Calculated properties

When hexagonal PdIn [P6$_{3}$/mmc, No. 194] is calculated with HSE, the average DOS within approximately ±0.2 eV of the Fermi level is 0.330 states/eV per atom.
When rhombohedral Ba$_{2}$IrCu [R3m, No. 160] is calculated with GGA-PBEsol, the average DOS within approximately ±0.2 eV of the Fermi level is 0.469 states/eV per atom.